DFT results

SrRh2P2 (P3221) was studied in r2SCAN, where its hole mass (in the ab plane) equals 1.3 m_e and its hole mass (along c) equals 0.49 m_e.
Pd5Rh2Fe4 (No. 12) was studied in r2SCAN, where its volume equals 14.0 Å³/atom.
Au3K3As2 (No. 166) was studied in r²SCAN + SOC, where its valence spin splitting equals 0.00 meV, its valence spin splitting coefficient α equals 0.00 eV Å, its conduction spin splitting equals 0.00 meV and its conduction spin splitting coefficient α equals 0.00 eV Å.
Rh3ScLa2As4 (No. 115) was studied in r2SCAN, where its colour CIELAB (L*) equals 70, its colour CIELAB (a*) equals 0.00, its colour CIELAB (b*) equals -1 and its colour CIELAB (C*) equals 1.
Hf5NiSb3 (P63/mcm) was studied in r2SCAN, where its electrons per atom (filled shells, Sb 5p) equals 3.5 and its band centre from the Fermi level (filled shells, Sb 5p) equals -4.07 eV.
Within r²SCAN+rVV10, K2PbZrTe4 (P2/m) is found to have a nearest neighbours (Zr–Te) of 2.91 Å, a nearest neighbours (Pb–Te) of 3.18 Å and a nearest neighbours (K–Te) of 3.39 Å.
PtU2Si3 (No. 25) was studied in r2SCAN, where its calculated band gap equals 0.00 eV.
Within r²SCAN+rVV10, CrPS3 (Pnma) is found to have a mean spins with what they induce (Cr) of 3 μB.
Bi2InRb2Cs (No. 72) was studied in r²SCAN+rVV10, where its electrons per atom (filled shells, Cs 5p) equals 6.0, its band centre from the valence band top (filled shells, Cs 5p) equals -9.92 eV, its electrons per atom (filled shells, Rb 4p) equals 6.0, its band centre from the valence band top (filled shells, Rb 4p) equals -12.21 eV, its electrons per atom (filled shells, In 5s) equals 1.2 and its band centre from the valence band top (filled shells, In 5s) equals -4.92 eV.
NiSeO2 (No. 5) was studied in r²SCAN+U+rVV10, where its electron mass (at 4° from the normal to the bc plane) equals 1.2 m_e, its electron mass (at 4° from c) equals 1.5 m_e and its electron mass (along b) equals 4.7 m_e.
OsTb3O7 (No. 63) was studied in r2SCAN, where its electron density of states mass equals 3.4 m_e, its effective density of conduction states at 300 K equals 1.6e+20 per cm³, its distance to the next conduction band of its spin equals 0.00 eV, its hole mass equals 10 m_e, its hole density of states mass equals 12 m_e and its effective density of valence states at 300 K equals 1.1e+21 per cm³.
Within HSE06, C12H14O7 (No. 4) is found to have a calculated least direct gap of 5.38 eV and a calculated band gap with spin-orbit coupling of 5.38 eV.
Sc5RhCu4 (P4/mmm) was studied in r2SCAN, where its unscreened plasma energy of free electrons equals 4.88 eV, its least unscreened plasma energy over polarisations equals 4.39 eV, its lowest plasmon equals 12.81 eV, its plasmonic quality −ε1/ε2 at 633 nm equals 0.45, its sunlight absorbed by an opaque piece equals 41 % and its daylight through a 10 nm film equals 51 %.
V3TlO8 (No. 11) was studied in r2SCAN, where its nearest neighbours (V–O) equals 1.59 Å and its nearest neighbours (Tl–O) equals 2.79 Å.
La2MgGa3Al4 (P-4m2) was studied in r2SCAN, where its wavelength (dip in reflectance) equals 600 nm and its reflectance (dip in reflectance) equals 56 %.
Within r2SCAN, Au5Cu4Mn (No. 123) is found to have a mean interband ε2 from 800 to 2500 nm of 20.
Within r2SCAN, the 119Sn Mössbauer spectrum of SnRh7 (No. 225) is found to have an isomer shift against CaSnO3 or SnO2 (Sn) of 1.26 mm/s and a quadrupole splitting (Sn) of 0.00 mm/s.
Mn3MgCuO8 (No. 8) was studied in r²SCAN+U, where its field gradient Vzz (Cu) equals -18.6 ×10²¹ V/m², its field gradient's asymmetry (Cu) equals 0.22, its quadrupole coupling size (Cu) equals 99.1 MHz, its highest NQR line (Cu) equals 49.9 MHz, its field gradient Vzz (Mg) equals -0.41 ×10²¹ V/m² and its field gradient's asymmetry (Mg) equals 0.21.
Within r2SCAN, CuV2Sb3 (No. 115) is found to have a mean Bader basin volume (V) of 11.8 Å³, a mean Bader basin volume (Cu) of 14.2 Å³ and a mean Bader basin volume (Sb) of 24.3 Å³.
The 57Fe Mössbauer spectrum of half-Heusler niobium iron antimonide was studied in r2SCAN, where its isomer shift against α-iron (Fe) equals 0.03 mm/s and its quadrupole splitting (Fe) equals 0.00 mm/s.
Within r2SCAN, Al3Cu2MnTi3 (No. 189) is found to have a net magnetic moment of 0.00 μB/atom.
Within r²SCAN+U, ZnCrB2O6 (No. 148) is found to have a net magnetic moment of 0.20 μB/atom.
Within r²SCAN+rVV10 shifted to the HSE06 gap, C22H24N4O4Zn (No. 2) is found to have a calculated onset above band gap of 0.00 eV, an onset of direct absorption at 10 per μm of 3.84 eV, a direct absorption at 589 nm of 0.00 per μm and an efficiency of an ideal solar cell 0.5 μm thick by direct absorption of 9.9 %.
Within r²SCAN+rVV10, Bi2Ba3 (No. 164) is found to have a bulk over shear modulus of 2.14, a longitudinal sound speed of 2.68 km/s, a transverse sound speed of 1.44 km/s, a mean sound speed of 1.61 km/s, a Debye temperature of 134 K and a minimum lattice thermal conductivity of 0.24 W/(m K).